Simulation summary

Formula & Space group & Case & Method & Remark & Result \\
\hline
cubic HfN & No. 225 & unsupported (100) film with a thickness of 0.23 nm, made, 1-atomic-layer slab, [001] transport direction, 300 K & r2SCAN & not checked against measurements; magnetic here, unlike the bulk, perhaps spuriously; functionals differ widely on its moments; another spin state competes & ballistic conductance per unit width at E − EF = -0.2 eV 1.62 G₀/nm; ballistic conductance per unit width at E − EF = -0.1 eV 1.60 G₀/nm; ballistic conductance per unit width at E − EF = +0.1 eV 1.80 G₀/nm; ballistic conductance per unit width at E − EF = +0.2 eV 2.22 G₀/nm \\
dangling bond on an N atom bonded to three Ga, near SiO₂/polar-GaN interfaces & - & 0.9 Å into the GaN from interface 2, the N face, (000-1), of GaN against SiO2, total charge 0, reaction: N-H + H′2 → N-H′ + HH′ & r2SCAN & one path at one site in one model; not checked against measurements & energy of the initial state with respect to a lone neutral passivated site and a free H₂ molecule -0.01 eV; energy of the transition state with respect to a lone neutral passivated site and a free H₂ molecule 2.43 eV; energy of the reaction end point, taking the isolated charge-neutral passivated site plus H₂(g) as zero -0.01 eV \\
amorphous Al₂O₃ on an amorphous In₃GaZn₂O₈ substrate & - & O vacancy with added F (charge +1; 1.8 Å into the amorphous Al2O3 from the interface; nearest its centre are F at 0.0 Å, Al at 1.8 Å and Al at 1.9 Å) in a stack & PBEsol on HSE06 geometries & atoms' shifts narrowly missed their lab check; one small model of the interface; includes a wider rearrangement of the stack & initial-state O 1s core-level shift (CLS) in binding energy due to the defect for a single atom at 2.7 Å from its centre (higher in value of 2 inequivalent sites there) 0.65 eV; initial-state O 1s BE shift due to the defect for the atom with the lower of 2 distinct values 2.8 Å from its center 0.16 eV; initial-state O 1s core-level shift (CLS) in binding energy due to the defect for a single atom at 2.8 Å from its centre (higher in value of 2 inequivalent sites there) 0.32 eV; defect-induced initial-state ΔEB(O 1s) for one atom at a distance of 3.0 Å from the defect center 0.12 eV; defect-induced initial-state ΔEB(O 1s) for one atom at a distance of 3.1 Å from the defect center -0.09 eV; defect-induced initial-state ΔEB(O 1s) for one atom at a distance of 3.3 Å from the defect center 0.01 eV \\
amorphous In-Ga-Zn-O (In:Ga:Zn = 3:2:1) & - & O atom (bonded to 3 In; 2.99 Å from the defect) at an O vacancy (charge +2; the missing O was bonded to 4 In; nearest metals In at 2.3 Å, In at 2.4 Å, In at 2.6 Å, In at 2.7 Å and Ga at 3.3 Å) & r2SCAN & not checked against measurements; a learned potential made the glass; the structure isn't a minimum in HSE06; without the cell's charged background, about 0.2 eV higher per unit of positive charge; with the core hole its sign may differ & O 1s XPS binding energy shift (initial-state approximation) referenced to the mean of all O sites in the defect-free film -0.12 eV; initial-state chemical shift of the O 1s XPS binding energy from the same atom's defect-free value 0.20 eV \\
TaB2 & P6/mmm & F trapped at a vacancy of B & r2SCAN & not checked against measurements; the real crystal is probably full of vacancies, unlike this ideal one & log₁₀(N_vac/N_host) for a trapped F fraction of 0.5 at T = 100 °C -25.4; log₁₀(N_vac/N_host) for a trapped F fraction of 0.5 at T = 400 °C -14.4; log₁₀(N_vac/N_host) for a trapped F fraction of 0.5 at T = 800 °C -9.3 \\
reaction CH3* → CH2* + H* on Ni-terminated δ-Ni2Si(100) (axes b < a < c) precovered with 7.6 CH3 per nm² & - & simulation cell of 1.05 nm² in the surface plane & harmonic transition-state theory on r2SCAN+rVV10//rev-vdW-DF2 & the same calculation in rev-vdW-DF2 missed its lab check on clean surfaces' barriers; the layer rearranges into a higher form than its reference, and a lower one may exist; the search may have missed a lower arrangement of the layer & log10 of the forward rate constant in s⁻¹ at 200 °C 7.5; log10 of the forward rate constant in s⁻¹ at 300 °C 8.5; log10 of the forward rate constant in s⁻¹ at 400 °C 9.2; log10 kb (s⁻¹ per site, unit coverages) at 300 °C 9.9 \\
NH₂/NH-terminated a-Si₃N₄ (4.3 NH₂ nm⁻², 4.3 NH nm⁻²) & - & F atom (in C4F5; bonded to C; F-C 1.31 Å; one of 2 alike) of reacted hexafluorobutadiene (split into C4F5 (on N) and F (on Si)), surface concentration Γ = 0.86 nm⁻² & r2SCAN ΔSCF on r2SCAN+rVV10 geometries & not checked against measurements; one small patch, and a learned potential made the glass; the surface is metastable, as it has a lower form; other products may be lower & ΔBE F 1s vs. gaseous C₄F₆ reference (F bonded to C, r(F–C) 1.31 Å) -2.26 eV; initial-state part of the F 1s shift (relative to F bonded to C in gaseous C4F6, F-C 1.31 Å) -1.26 eV; final-state (screening) part of the F 1s shift (relative to F bonded to C in gaseous C4F6, F-C 1.31 Å) -1.00 eV \\
amorphous In-Ga-Zn-O (In:Ga:Zn = 1:2:1) & - & O atom (bonded to 1 In, 1 Ga and 2 Zn; 3.35 Å from the defect) at interstitial H (charge +1; as a hydroxyl; nearest metals Ga at 2.5 Å, In at 2.7 Å, In at 3.0 Å, Zn at 3.0 Å and Ga at 3.1 Å) & r2SCAN & such values missed their lab check; a learned potential made the glass & ¹⁷O C_Q -0.90 MHz; quadrupolar asymmetry 0.21 \\